Calculated properties

crystal & symmetry & system & method & remark & volume [Å³ per atom] \\
\hline
Al4P3Sb & P-4m2 & - & PET-OMat-S (machine-learned potential) & - & 22.9 \\
Al$_{4}$N$_{2}$AsSb & Pmm2 & - & PET-OMAD-S (machine-learned potential) & doubtful: it relaxed to a cell whose proportions differ from the given one's by over 8% & 16.6 \\
InSbTe$_{3}$ & P3m1 & - & LDA & - & 30.7 \\
Ti$_{10}$B$_{5}$CSi$_{4}$ & Pm & +1% strain applied along the [100] axis & r²SCAN & - & 13.3 \\
V$_{4}$N$_{3}$ & R-3m & - & r²SCAN & - & 9.5 \\
CaMg2P2 & I4/mmm & - & HSE06 & - & 21.3 \\
EuHgPb & P6$_{3}$mc & - & PBEsol & - & 27.8 \\
HfZrTaO6 & Cmmm & - & SevenNet-0 (machine-learned potential) & - & 10.9 \\
Cd$_{2}$ZnS$_{2}$Te & P3m1 & -0.75% strain applied along the [1-100] axis & r²SCAN & - & 26.4 \\
SrLi$_{4}$Ge$_{3}$ & P4/mmm & - & HSE12s+SOC & - & 21.1 \\
TaAgGa$_{2}$ & P4/mmm & - & HSE06 & - & 16.2 \\
Mg$_{2}$Ge$_{3}$ZnS$_{6}$ & P2/m & pressurized to 6 GPa & CHGNet 0.3.0 (machine-learned potential) & - & 17.2 \\
AgSn & P6/mmm & - & r²SCAN & - & 23.9 \\
Ba$_{4}$SbTe$_{2}$I & F222 & - & PET-OMat-S (machine-learned potential) & - & 45.1 \\
PtTi$_{7}$ & Fm-3m & - & PBEsol & - & 16.2 \\
C$_{5}$N$_{4}$ & R3c & +1% equibiaxial strain in (11-20) & rev-vdW-DF2 & - & 14.3 \\
Y$_{5}$Nb$_{2}$O$_{12}$ & C2/m & - & r²SCAN & - & 13.4 \\
CuNiAl$_{12}$ & R-3 & - & PBEsol & - & 15.2 \\
InPbSb & P6$_{3}$mc & - & TM & - & 30.1 \\
Cu3Au-type PtNi$_{3}$ & - & -1% equibiaxial strain in (111) & MEAM (force field) & - & 11.8 \\
Fe4Co2PdNi & P4mm & - & MACE-MPA-0 (machine-learned potential) & doubtful: it relaxed to a cell whose proportions differ from the given one's by over 8% & 12.3 \\
MgCd$_{2}$HgS$_{4}$ & I-42m & -0.8% strain applied along the [100] axis & vdW-DF3-opt2 & - & 24.7 \\
Ir$_{3}$Au & I4/mmm & - & rMS-RPBEl & - & 14.6 \\
Zr$_{5}$Rh$_{4}$Co & P4/mmm & - & PBEsol & - & 16.9 \\